formula, space group, case, functional, remark, result, measured
DyGaO₃, P6₃cm, -, DFT (r2SCAN), -, degree of flatness of the equilibrium particle shape 1; area-averaged γ of the equilibrium crystal shape (ECS) 1.12 J/m^2; formation energy at a particle size of 5 nm -2.898 eV per atom, -
SnSb2O6(OH)2, C2/m, "scheme: MBD-FI, parts: layers", HSE06 without dispersion (on r²SCAN+rVV10's structures), -, exfoliation energy E_exf at the HSE06 level with no vdW term 32.1 meV/Å^2, -
KInS2, I4/mcm, -, HSE06+D3, -, magnetization M 0.00 μ_B/atom, -
Mn₁₅Si₈O₃₂, P1, -, r²SCAN+U, -, bulk modulus K 123 GPa, -
RbAlO₂, I4̄2d, -, DFT (r2SCAN), -, magnetization M 0.00 μ_B/atom, -
Zr₃Al₈C₈S₂, P3̄m1, -, DFT (r2SCAN), -, magnetization M 0.00 μ_B/atom, -
TiSi2, Cmmm, (061) surface, DFT (r2SCAN), -, workfunction 4.47 eV, TiSi2 (Fddd): work function = 3.95 eV
CaLa3Sb4S12, P1, (100) surface, DFT (r2SCAN), -, surface energy per unit area 0.40 J/m^2, -
Fe₄AlSi₃, R3, (0001) surface, DFT (r2SCAN), -, surface energy per unit area 2.30 J/m^2, -
InGaTa₄Te₄, C2/m, -, DFT (r2SCAN), -, formation energy -0.38 eV per atom, -
Cs₂ZnSi₄, Fddd, (011) surface, DFT (r2SCAN), perhaps lowered by a distortion, surface energy per unit area 0.14 J/m^2, -
Mo₃(P₂O₇)₂, P1̄, -, r²SCAN+U, the magnetic order is undecided, magnetization M 0.10 μ_B/atom, -